Formula; Symmetry; System; Method; Result
Hf₆IrSb₂; P31m, trigonal; neutral Ir-on-Hf antisite defect (14-fold site), 27 atoms per supercell; optB88-vdW; electronic density of states near the Fermi level (within about 0.4 eV) 0.672 states/eV per atom
Ti₂Ru₃RhAl₂; Pmm2, orthorhombic; neutral Ru monovacancy (next to 2 Al and 6 Ti), 32 atoms per supercell; r2SCAN-L; electronic density of states near the Fermi level (within about 0.4 eV) 0.407 states/eV per atom
MgCu₃Zn₉; P1̄, triclinic; neutral Cu monovacancy (next to 10 Zn), 26 atoms per supercell; HSEsol; electronic density of states near the Fermi level (within about 0.4 eV) 0.214 states/eV per atom
Ca₂PdZn₄Si₃; P4̄m2, tetragonal; -; WC; electronic density of states near the Fermi level (within about 0.4 eV) 0.314 states/eV per atom
Hf₄S₃Se₄Te; P3m1, trigonal; -; LDA; electronic density of states near the Fermi level (within about 0.4 eV) 0.188 states/eV per atom
ScRhCuSi₂; I4̄m2, tetragonal; neutral Si-on-Rh antisite defect, 25 atoms per supercell; SCAN+rVV10; electronic density of states near the Fermi level (within about 0.4 eV) 0.437 states/eV per atom
CaAg2Ga; Pnma; -; HSE06; electronic density of states near the Fermi level (within about 0.4 eV) 0.273 states/eV per atom
Y₃Cu₂In₃; P31m, trigonal; neutral Cu-on-In antisite defect, 24 atoms per supercell; OFR2; electronic density of states near the Fermi level (within about 0.4 eV) 0.654 states/eV per atom
Mg₉GaSn₂; P4/mmm, tetragonal; In-for-Sn substitution, 1 out of 8; PBEsol; electronic density of states near the Fermi level (within about 0.4 eV) 0.386 states/eV per atom
V4SbSe8; I-4m2; -; r2SCAN; "electronic density of states near the Fermi level (within about 0.4 eV) 0.485 states/eV per atom; near-E_F spin polarization -27.54 %; largest on-site spin moment 1.175 μ_B"
WAlO4; Cmmm; -; HSE06; electronic density of states near the Fermi level (within about 0.4 eV) 0.059 states/eV per atom
CrMn₃Ni₂; Amm2, orthorhombic; -; r2SCAN; electronic density of states near the Fermi level (within about 0.4 eV) 1.229 states/eV per atom
CaRu6P4; P-6m2; -; PBEsol; electronic density of states near the Fermi level (within about 0.4 eV) 0.580 states/eV per atom
Ir₂Ni₃Cu₃Al₈; P4mm, tetragonal; neutral Cu monovacancy (next to 8 Al, 5 Cu and 1 Ni), 32 atoms per supercell; BLYP; electronic density of states near the Fermi level (within about 0.4 eV) 0.353 states/eV per atom
Y₃IrPdAgIn₃; P3, trigonal; -; HISS; electronic density of states near the Fermi level (within about 0.4 eV) 0.399 states/eV per atom
VMo₄Ge₃; C2/c, monoclinic; neutral Ge monovacancy (next to 2 Ge and 8 Mo), 32 atoms per supercell; r2SCAN; electronic density of states near the Fermi level (within about 0.4 eV) 0.654 states/eV per atom
TaNb₂WS₈; Imm2, orthorhombic; neutral S monovacancy (site 3 of 4), 24 atoms per supercell; rVV10; electronic density of states near the Fermi level (within about 0.4 eV) 0.456 states/eV per atom
Sn6Si5C; Cm; Co substituting for Si (site 5 of 5), 1 in 15; r2SCAN+SOC; electronic density of states near the Fermi level (within about 0.4 eV) 0.156 states/eV per atom
Co3CdN; Pm-3m; O substituting for N, 25% O; r2SCAN; "electronic density of states near the Fermi level (within about 0.4 eV) 0.637 states/eV per atom; near-E_F spin polarization -73.45 %; net μ_spin per cell 15.11 μ_B; largest on-site spin moment 1.299 μ_B"
Ca₂Pt₃AlGe₄; P4̄m2, tetragonal; -; PBEsol; electronic density of states near the Fermi level (within about 0.4 eV) 0.414 states/eV per atom
Si₅C; P3̄m1, trigonal; Ge-for-C substitution, 1 out of 6; SG4; electronic density of states near the Fermi level (within about 0.4 eV) 0.127 states/eV per atom
MnFeGe; P31m, trigonal; Al-for-Ge substitution (next to 6 Fe and 3 Mn), 1 out of 9; r2SCAN; "electronic density of states near the Fermi level (within about 0.4 eV) 0.557 states/eV per atom; near-E_F spin polarization -61.90 %; net μ_spin per cell 47.9 μ_B; largest on-site spin moment 3.444 μ_B"
CaLaPt₄Sn₂; P6̄m2, hexagonal; neutral La monovacancy, 32 atoms per supercell; r2SCAN; electronic density of states near the Fermi level (within about 0.4 eV) 0.445 states/eV per atom
famatinite (Cu₃SbS₄); -; In-for-Cu substitution (site 2 of 2), 1 out of 12; HSE06; electronic density of states near the Fermi level (within about 0.4 eV) 0.222 states/eV per atom